Simulation summary

We ran rev-vdW-DF2 on adsorbed CH$_2$CCCHCHCHCO on Rh(211) (remark: this method missed its lab check) and found that its formation energy (against CH4(g), H2O(g) and H2(g)) is 6.43 eV.
We ran HISS on F on O's site in amorphous InGaZnO4 (cooled at 270 K/ps) (at an O site originally bonded to Zn at 1.93 Å, In at 2.06 Å, In at 2.13 Å, Fermi level at the conduction band minimum, against ½F2 and ½O2) (remark: a learned potential made the glass; not checked against measurements; one site in one model) and found that its formation energy (charge +1) is -1.26 eV and its formation energy (charge -1) is 0.51 eV.
We ran rev-vdW-DF2 on Ru(Me-amd)2(CO) adsorbed on Ru(10-11) (Me-amd: N,N'-dimethylacetamidinate) (remark: this method missed its lab check) and found that its formation energy (against Ru(s), CH4(g), NH3(g), H2O(g) and H2(g)) is 6.26 eV.
When SiHI2 adsorbed on Si-terminated CoSi2(111) precovered with 4.0 (Cp) per nm² (1.49 nm² cell) is calculated with rev-vdW-DF2 (remark: this method missed its lab check on clean surfaces; the layer rearranges into a higher form than its reference, and a lower one may exist), the formation energy (against HI(g), SiH4(g) and H2(g)) is -1.13 eV.
When amorphous In$_2$O$_3$ with one O atom replaced by F (at an O site originally bonded to In at 2.06 Å, In at 2.13 Å, In at 2.21 Å, In at 2.44 Å, Fermi level at the conduction band minimum, against ½F2 and ½O2) is calculated with DD-PBE0 (remark: a learned potential made the glass; not checked against measurements; one site in one model; the ion has left its site, so it's more like an interstitial near a neutral vacancy; includes a lasting rearrangement of the glass), the formation energy (charge -1) is 1.16 eV.
When interstitial N$_2$ in amorphous In-Zn-O (In:Zn = 5:1) (at a site beside a void where it rests at charge 0 as an N2 molecule, with N bonded to no metal, and N bonded to no metal, Fermi level at the conduction band minimum, against N2 gas) is calculated with DD-PBE0 (remark: a learned potential made the glass; not checked against measurements; without dispersion; one site in one model), the formation energy (charge 0) is 1.59 eV.
We ran RPBE//rev-vdW-DF2 on SiH$_3$SiH$_2$ adsorbed on Si-terminated TaSi$_2$(10-12) precovered with 9.2 Cl per nm² (1.53 nm² cell) (remark: the same calculation in rev-vdW-DF2 missed its lab check on clean surfaces; the surface itself rearranges; the layer rearranges into a higher form than its reference, and a lower one may exist; may include a further rebuilding of the surface; the layer is metastable) and found that its formation energy (against SiH4(g) and H2(g)) is 1.62 eV and its change in adsorption energy from the clean surface (positive if weaker) is 2.08 eV.
We ran rev-vdW-DF2 on adsorbed MoO(CH$_2$CHCH$_2$) on Mo(111) (remark: this method missed its lab check) and found that its formation energy (against Mo(s), CH4(g), H2O(g) and H2(g)) is 0.04 eV.
When interstitial O in amorphous In-Ga oxide (In:Ga = 1:2) (at a site where it rests at charge 0 as a peroxide ion, with O bonded to Ga at 1.93 Å, In at 2.58 Å, and O bonded to In at 2.09 Å, In at 2.22 Å, Fermi level at the conduction band minimum, against ½O2) is calculated with DD-PBE0 (remark: a learned potential made the glass; not checked against measurements, and a related check on crystals missed; a single hole may be bound too weakly; one site in one model), the formation energy (charge -1) is -0.16 eV.
When CH$_3$N(CH)CCH on Al/Co-terminated CoAl(110) is calculated with RPBE//rev-vdW-DF2 (remark: the same calculation in rev-vdW-DF2 missed its lab check), the formation energy (against CH4(g), NH3(g) and H2(g)) is 6.01 eV.
When the EtCp-covered Ir(111) surface (1.9 ligands/nm²) with one H adatom added (1.61 nm² cell) is calculated with optB88-vdW//rev-vdW-DF2 (remark: the same calculation in rev-vdW-DF2 missed its lab check on clean surfaces), the formation energy (against H2(g)) is -0.34 eV.
We ran rev-vdW-DF2 on RuHF$_4$* on Al-terminated RuAl(100) (remark: this method missed its lab check) and found that its formation energy (against Ru(s), HF(g) and H2(g)) is -4.27 eV.
We ran r2SCAN+rVV10//rev-vdW-DF2 on adsorbed CH$_2$C(CH)OH on Pt(111) (remark: the same calculation in rev-vdW-DF2 missed its lab check) and found that its formation energy (against CH4(g), H2O(g) and H2(g)) is 2.83 eV.
We ran rev-vdW-DF2 on CH3CH2CH2CH adsorbed on Al/Sc-terminated Al3Sc(111) (remark: this method missed its lab check) and found that its formation energy (against CH4(g) and H2(g)) is 2.13 eV.
When missing O atom near the interface of amorphous Al$_2$O$_3$ with amorphous InGaZn$_4$O$_7$ (3.0 Å into the amorphous Al2O3 from interface 2, at a site bonded to 3 Al, Fermi level at the VBM of amorphous InGaZn4O7, against O2 molecules) is calculated with r²SCAN (remark: one site in one model; not checked against measurements), the formation energy (charge +1) is 4.95 eV and the formation energy (charge 0) is 6.65 eV.
We ran optB88-vdW//rev-vdW-DF2 on SiH$_2$OH on a tetragonal MoSi$_2$(110) surface terminated by both Mo and Si atoms (remark: the same calculation in rev-vdW-DF2 missed its lab check) and found that its formation energy (against H2O(g), SiH4(g) and H2(g)) is -1.80 eV.